Computed values

Task: estimate the transition-state theory on ωB97M-V//r2SCAN+rVV10 result for the reaction SiH4(g) + H* → SiH3* + H2(g) (exchange with a surface group; the molecule's Si atom gives one of its own H atoms to the leaving group, and takes the surface's) at a surface Si atom that is rebonded to a step on stepped H-covered Si(001)-(2×1) with SB steps of the rebonded type (in-plane supercell area 4.73 nm²) (remark: not checked against measurements).
Answer: base-10 logarithm of the per-site rate (s⁻¹, per free site) of barrier crossing from the gas at 1 Torr and 400 °C -11.2, base-10 logarithm of the per-site rate (s⁻¹, per free site) of barrier crossing from the gas at 1 Torr and 600 °C -7.4, base-10 logarithm of the per-site rate (s⁻¹, per free site) of barrier crossing from the gas at 1 Torr and 800 °C -5.0, base-10 logarithm of the per-site rate (s⁻¹, per free site) of barrier crossing from the gas at 1 Torr and 1000 °C -3.3, log10 of the rate coefficient in s⁻¹ for crossing the barrier out of the adsorbed state at 400 °C -4.4 and log10 of the rate coefficient in s⁻¹ for crossing the barrier out of the adsorbed state at 600 °C -0.4

Task: estimate the transition-state theory on HSE06-D3(BJ)//r2SCAN+rVV10 result for the reaction N-H* + InMe3 → N-InMe2* + CH4 (first ligand exchange) on beta-Si₃N₄ (0001) surface, 6.0 NH₂/nm² + 6.0 NH/nm² (in-plane supercell area 1.50 nm²) (remark: r2SCAN+rVV10 missed its lab check on barriers).
Answer: base-10 logarithm of the per-site rate (s⁻¹, per free site) of barrier crossing from the gas at 1 Torr and 200 °C -2.7, base-10 logarithm of the per-site rate (s⁻¹, per free site) of barrier crossing from the gas at 1 Torr and 300 °C -2.3, base-10 logarithm of the per-site rate (s⁻¹, per free site) of barrier crossing from the gas at 1 Torr and 400 °C -2.0, log10 of the rate coefficient in s⁻¹ for crossing the barrier out of the adsorbed state at 100 °C -4.2, log10 of the rate coefficient in s⁻¹ for crossing the barrier out of the adsorbed state at 200 °C -0.6 and log10 of the rate coefficient in s⁻¹ for crossing the barrier out of the adsorbed state at 300 °C 1.8

Q: What does transition-state theory on HSE06-D3(BJ)//r2SCAN+rVV10 give for the etch step (*Si)2(*SiCl)GeCl + HCl(g) → (*Si)2GeCl2 + *SiHCl (HCl breaking the Ge-Si dimer bond) on Si₀.₅Ge₀.₅(100)-(2×1) with one Cl per dimer atom (initial bond lengths at one Ge site: Ge–Cl 2.16 Å, Ge–Si 2.40, 2.41, 2.46 Å, cell area 1.22 nm²) (remark: r2SCAN+rVV10 missed its lab check on barriers; one random arrangement of the alloy)?
A: The log10 of the rate per empty site in s⁻¹ for gas-phase reactant at 1 Torr crossing the barrier at 25 °C is -25.0, the log10 of the rate per empty site in s⁻¹ for gas-phase reactant at 1 Torr crossing the barrier at 250 °C is -13.1, the log10 of the rate per empty site in s⁻¹ for gas-phase reactant at 1 Torr crossing the barrier at 600 °C is -6.7, the log10 of the unimolecular rate constant in s⁻¹ at 25 °C, adsorbed state to transition state is -18.7 and the log10 of the unimolecular rate constant in s⁻¹ at 250 °C, adsorbed state to transition state is -5.8.

Q: What does transition-state theory on ωB97M-V//r2SCAN+rVV10 give for the reaction NH3(g) + H* → NH2* + H2(g) (exchange with a surface group; the two bonds swap partners) at a surface Si atom on H-covered (0001) face of 4H-SiC (in-plane supercell area 0.98 nm²) (remark: not checked against measurements)?
A: The base-10 logarithm of the per-site rate (s⁻¹, per free site) of barrier crossing from the gas at 1 Torr and 1100 °C is -3.3, the base-10 logarithm of the per-site rate (s⁻¹, per free site) of barrier crossing from the gas at 1 Torr and 1350 °C is -2.3 and the base-10 logarithm of the per-site rate (s⁻¹, per free site) of barrier crossing from the gas at 1 Torr and 1600 °C is -1.6.

Task: estimate the transition-state theory on HSE06-D3(BJ)//r2SCAN+rVV10 with a CCSD(T) cluster correction result for the etch step (*O)3ZrF + HCl(g) → (*O)2ZrClF···*OH (HCl adding across the Zr-O back bond; Zr in place of the reacting Si atom) on α-cristobalite SiO2(101) with 4.9 single silanols per nm² (1.63 nm² cell) (remark: r2SCAN+rVV10 missed its lab check on barriers).
Answer: log10 reaction rate (s⁻¹ per free site, from gas, 1 Torr, 25 °C) 4.3, log10 reaction rate (s⁻¹ per free site, from gas, 1 Torr, 250 °C) 3.5 and log10 reaction rate (s⁻¹ per free site, from gas, 1 Torr, 600 °C) 3.2

Q: What does transition-state theory on RPBE//r2SCAN+rVV10 give for the reaction SiH4(g) → SiH3* + H* (dissociative adsorption; SiH3 goes to the Ga adatom and H to the Ga rest atom) at an adatom and the nearest rest atom (bare Ga and bare Ga) on GaN(0001)-(2×2)-Ga_ad, clean surface (in-plane supercell area 1.05 nm²) (remark: r2SCAN+rVV10 missed its lab check on barriers; other bonds change too)?
A: The base-10 logarithm of the per-site rate (s⁻¹, per free site) of barrier crossing from the gas at 1 Torr and 700 °C is 0.6, the base-10 logarithm of the per-site rate (s⁻¹, per free site) of barrier crossing from the gas at 1 Torr and 900 °C is 1.1 and the base-10 logarithm of the per-site rate (s⁻¹, per free site) of barrier crossing from the gas at 1 Torr and 1100 °C is 1.4.

Q: What does transition-state theory on rev-vdW-DF2//r2SCAN+rVV10 give for the reaction PH3(g) → PH2* + H* (dissociative adsorption) at the two atoms of one dimer (bare Si and bare Si) on clean Si(001)-2×1 with one Ga atom just underneath the site (in-plane supercell area 2.36 nm²) (remark: r2SCAN+rVV10 missed its lab check on barriers)?
A: The base-10 logarithm of the per-site rate (s⁻¹, per free site) of barrier crossing from the gas at 1 Torr and 600 °C is 4.3, the base-10 logarithm of the per-site rate (s⁻¹, per free site) of barrier crossing from the gas at 1 Torr and 800 °C is 4.0 and the base-10 logarithm of the per-site rate (s⁻¹, per free site) of barrier crossing from the gas at 1 Torr and 1000 °C is 3.8.

Q: What does transition-state theory on rev-vdW-DF2//r2SCAN+rVV10 give for the etch step (*Ge)3GeCl + H2O(g) → (*Ge)2GeCl(OH) + *GeH (H2O breaking the Ge-Ge back bond) on chlorine-terminated germanium (111) with one Ge-Cl bond per top-layer atom (A_cell = 1.25 nm²) (remark: r2SCAN+rVV10 missed its lab check on barriers)?
A: The log10 reaction rate (s⁻¹ per free site, from gas, 1 Torr, 25 °C) is -31.2, the log10 reaction rate (s⁻¹ per free site, from gas, 1 Torr, 250 °C) is -17.0, the log10 reaction rate (s⁻¹ per free site, from gas, 1 Torr, 600 °C) is -9.3 and the common logarithm of the rate coefficient in s⁻¹ for crossing the barrier from the adsorbed state at 25 °C is -24.9.

Task: estimate the transition-state theory on RPBE//r2SCAN+rVV10 result for the reaction GeH4(g) → GeH3* + H* (dissociative adsorption; GeH3 goes to the P atom and H to the Ge atom) at the two atoms of one dimer (bare Ge and bare P) on clean Ge(001) 2×1 (in-plane supercell area 2.56 nm²) (remark: r2SCAN+rVV10 missed its lab check on barriers).
Answer: base-10 logarithm of the per-site rate (s⁻¹, per free site) of barrier crossing from the gas at 1 Torr and 300 °C -3.0, base-10 logarithm of the per-site rate (s⁻¹, per free site) of barrier crossing from the gas at 1 Torr and 400 °C -2.2 and base-10 logarithm of the per-site rate (s⁻¹, per free site) of barrier crossing from the gas at 1 Torr and 500 °C -1.5

Task: estimate the transition-state theory on HSE06-D3(BJ)//r2SCAN+rVV10 result for the ligand transfer F* + SiCl4 → Cl* + SiFCl3, which hands Cl to a top Ga atom (originally bonded to 5 F) on (011̄2) GaF₃ at the fivefold site (2.01 nm² slab cell) (remark: r2SCAN+rVV10 missed its lab check on barriers).
Answer: log10 of the rate per empty site in s⁻¹ for gas-phase reactant at 1 Torr crossing the barrier at 150 °C 2.7, log10 of the rate per empty site in s⁻¹ for gas-phase reactant at 1 Torr crossing the barrier at 250 °C 2.3, log10 of the rate per empty site in s⁻¹ for gas-phase reactant at 1 Torr crossing the barrier at 350 °C 2.0, log10 of the unimolecular rate constant in s⁻¹ at 150 °C, adsorbed state to transition state 7.5, log10 of the unimolecular rate constant in s⁻¹ at 250 °C, adsorbed state to transition state 8.3 and log10 of the unimolecular rate constant in s⁻¹ at 350 °C, adsorbed state to transition state 8.8

Task: estimate the transition-state theory on HSE06-D3(BJ)//r2SCAN+rVV10 result for the reaction H(g) + H* → H2(g) (abstraction by a radical) at a surface N adatom on H-covered InN(0001)-2×2 with N adatoms (1.30 nm² cell) (remark: r2SCAN+rVV10 missed its lab check on barriers).
Answer: base-10 logarithm of the per-site rate (s⁻¹, per free site) of barrier crossing from the gas at 1 Torr and 400 °C 3.1, base-10 logarithm of the per-site rate (s⁻¹, per free site) of barrier crossing from the gas at 1 Torr and 550 °C 3.6 and base-10 logarithm of the per-site rate (s⁻¹, per free site) of barrier crossing from the gas at 1 Torr and 700 °C 3.9

Task: estimate the transition-state theory on ωB97M-V//r2SCAN+rVV10 result for the reaction SiH4(g) + H* → SiH3* + H2(g) (exchange with a surface group; the molecule's H atom bonds to the surface group's H atom, and the rest of the molecule stays on the surface) at a surface P atom on H-covered In0.5Ga0.5P(001)-2×2 (one H on each dimer, 1.28 nm² cell) (remark: not checked against measurements; one random arrangement of the alloy).
Answer: base-10 logarithm of the per-site rate (s⁻¹, per free site) of barrier crossing from the gas at 1 Torr and 400 °C -10.5, base-10 logarithm of the per-site rate (s⁻¹, per free site) of barrier crossing from the gas at 1 Torr and 550 °C -8.1, base-10 logarithm of the per-site rate (s⁻¹, per free site) of barrier crossing from the gas at 1 Torr and 700 °C -6.4, log10 of the rate coefficient in s⁻¹ for crossing the barrier out of the adsorbed state at 400 °C -4.0, log10 of the rate coefficient in s⁻¹ for crossing the barrier out of the adsorbed state at 550 °C -1.3 and log10 of the rate coefficient in s⁻¹ for crossing the barrier out of the adsorbed state at 700 °C 0.6